DFT results

* bromoform (CHBr3) (space group No. 173), at 4 GPa: DFT-r2SCAN (remark: doubtful) harmonic mean of the directional hole effective masses 0.951 m_0
* Ag-Co compound Ag4Co (space group No. 72): PET-OMat-S (machine-learned potential) E_form 0.24 eV per atom
* barium chromium niobium oxide (Ba2CrNbO6) (space group No. 225), under uniaxial strain of -1.6% in the [111] direction: PET-OMat-S (machine-learned potential) (remark: not the ground state) cell volume per atom 13.5 Å³ per atom
* actinium ruthenium cobalt oxide (AcRuCoO6) (space group No. 149), ε_biax = -3% in the (10-10) plane: DFT-PBEsol density of states within about 0.2 eV of the Fermi energy 0.518 states/eV per atom, spin polarization around the Fermi energy 46.51 %, largest local spin magnetic moment μ_spin 1.162 μB, total energy per atom referenced to zero strain 14.20 meV/atom, mean in-plane stress σ_∥ (positive = tensile) -5.602 GPa
* scandium zirconium nitride (ScZrN2) (space group No. 123): TM E_form -2.00 eV per atom
* MgW5Se8 (space group F-43m): PET-OMat-S (machine-learned potential) E_form -0.02 eV per atom
* orthorhombic-I zirconium oxide: GW (G0W0 from r2SCAN) calculated band gap 5.31 eV [measured: ZrO2 (phase not stated): band gap = 5.6 eV (nominal reported gap)]
* Ga-Sn compound GaSn (space group No. 187): MS2 (remark: doubtful: it includes the strain energy of another functional's geometry) E_form 0.04 eV per atom
* Mn-Au-Ag compound MnAu2Ag6 (space group No. 2): DFT-HSE06 calculated band gap 0.00 eV
* In2Ga2Te3Se3 (space group No. 8), lattice fixed to that of In2Ga2Te3S3: HSE06+D3(BJ) calculated band gap 1.07 eV
* nickel germanide (Ni8Ge) (space group No. 139): DFT-PBEsol E_form -0.13 eV per atom
* lanthanum titanium aluminum oxide (LaTiAl2O6) (space group No. 123): AM05 density of states within about 0.2 eV of the Fermi energy 0.280 states/eV per atom, spin polarization around the Fermi energy 99.61 %, largest local spin magnetic moment μ_spin 1.039 μB